Within HISS, a (110)-oriented surface of CuV$_{2}$O$_{6}$ (copper(II) metavanadate) (P$\bar{1}$, no. 2) (9.6 Å thick film) is found to have a calculated E$_{g}$ of 4.08 eV.
the (11$\bar{2}$0) Ti$_{2}$SnN surface (R3m, no. 160) (4.6 Å thick film) was studied in HSE, where its calculated E$_{g}$ equals 0.00 eV.
Within HSE, the (110) MnFe$_{4}$PtNi$_{4}$ surface (P4mm, no. 99) (5.4 Å thick film) is found to have a calculated E$_{g}$ of 0.00 eV.
Within LDA, a sheet of ScHCl (R-3m) (2 layers) is found to have a calculated E$_{g}$ of 0.00 eV.
Within GGA-PBEsol, the (100) Sr$_{2}$Sb$_{2}$Te surface (I4/mmm, no. 139) (4.3 Å thick film) is found to have a calculated E$_{g}$ of 0.50 eV.
the (010) Sc$_{3}$AsTe$_{3}$ surface (P2$_{1}$/m, no. 11) (7.9 Å thick film) was studied in HSE, where its calculated E$_{g}$ equals 1.03 eV.
Hf$_{8}$Ni$_{4}$As$_{3}$P (Cm, no. 8) was studied in OFR2, where its calculated E$_{g}$ equals 0.00 eV.
the (100) RhNiP surface (P4/nmm, no. 129) (8.7 Å thick film) was studied in HISS, where its calculated E$_{g}$ equals 0.00 eV.
Within HISS, the (10$\bar{1}$1) Au$_{6}$AgSn$_{8}$ surface (R$\bar{3}$, no. 148) (13.1 Å thick film) is found to have a calculated E$_{g}$ of 0.00 eV.
The (001) surface of Ti6CN2 (P42/mnm) (13.7 Å film) was studied in HSE, where its calculated E$_{g}$ equals 0.00 eV.
Within r2SCAN+SOC, the (010) PdAuBi$_{4}$ surface (P2$_{1}$/c, no. 14) (3.4 Å thick film) is found to have a calculated E$_{g}$ of 0.00 eV.
Within PBE0, Sn$_{2}$PbP$_{2}$Se$_{6}$ (P$\bar{3}$, no. 147) is found to have a calculated E$_{g}$ of 1.39 eV.
Within GGA-PBEsol, the (110) MnFe$_{2}$PdNi$_{2}$ surface (P4mm, no. 99) (5.5 Å thick film) is found to have a calculated E$_{g}$ of 0.00 eV.
Within HISS, Ti2Nb2Mo2CoCu (P-4m2) is found to have a calculated E$_{g}$ of 0.00 eV.
A (11$\bar{2}$0)-oriented film of RbCrVCl$_{6}$ (about 9 Å thick, with iodine in place of the outermost chlorine) was studied in r²SCAN (remark: doubtful: so small a gap may close between the k-points), where its calculated E$_{g}$ equals 0.08 eV.
Pb$_{4}$SnS$_{2}$Se$_{3}$ (R$\bar{3}$m, no. 166) was studied in GGA-PBEsol, where its calculated E$_{g}$ equals 0.00 eV.
Within HSE, the (100) BaMgAuGa$_{2}$ surface (Imm2, no. 44) (4.5 Å thick film) is found to have a calculated E$_{g}$ of 0.00 eV.
Within GGA-PBEsol, the (110) SrCa$_{2}$Au$_{3}$ surface (P4/mmm, no. 123) (10.3 Å thick film) is found to have a calculated E$_{g}$ of 0.00 eV.
As measured, bulk Ni2Si (Pnma) has a band gap of 0 eV (metallic, no gap). Within HSEsol, a (010)-oriented surface of Ni$_{2}$Si (dinickel silicide) (Pmmn, no. 59) (7.5 Å thick film) is found to have a calculated E$_{g}$ of 0.00 eV.
the (110) CaLa$_{3}$Pt$_{2}$ surface (Pmc2$_{1}$, no. 26) (8.6 Å thick film) was studied in HSE, where its calculated E$_{g}$ equals 0.00 eV.
Within WC, BiAlO$_{3}$ (Pcca, no. 54) is found to have a calculated E$_{g}$ of 2.24 eV.
SnPbSi$_{4}$Ge$_{6}$ (C2, no. 5) was studied in HSE, where its calculated E$_{g}$ equals 0.76 eV.
Within HISS, the (10$\bar{1}$0) Sc$_{2}$Co$_{3}$Ga surface (P6$_{3}$/mmc, no. 194) (12.9 Å thick film) is found to have a calculated E$_{g}$ of 0.00 eV.
the (110) half-Heusler NbCoGe surface (10.0 Å thick film) was studied in HISS, where its calculated E$_{g}$ equals 0.45 eV.
Ti$_{2}$Co$_{2}$NiSi$_{4}$ (P$\bar{3}$m1, no. 164) was studied in HISS, where its calculated E$_{g}$ equals 0.00 eV.
Within AM05, the (11-20) surface of TaW2MoN4 (P-6m2) (5.7 Å film) is found to have a calculated E$_{g}$ of 0.00 eV.
Within BEEF-vdW, MoCr$_{4}$ (I4/m, no. 87) is found to have a calculated E$_{g}$ of 0.00 eV.
Within LDA, the (100) RuRh$_{2}$Pt surface (I4/mmm, no. 139) (7.6 Å thick film) is found to have a calculated E$_{g}$ of 0.00 eV.
The (10-10) surface of CaCu2Ge (P63/mmc) (7.1 Å film) was studied in HSEsol, where its calculated E$_{g}$ equals 0.00 eV.
Within HSE, the (110) surface of RbAuSeS2 (C2/c) (10.9 Å film) is found to have a calculated E$_{g}$ of 2.72 eV.
Within HISS, the (100) Y$_{2}$MnAsO$_{8}$ surface (I$\bar{4}$m2, no. 119) (10.6 Å thick film) is found to have a calculated E$_{g}$ of 3.78 eV.
the (110) Hf$_{2}$ZrNi surface (P4/mmm, no. 123) (11.2 Å thick film) was studied in HSE, where its calculated E$_{g}$ equals 0.00 eV.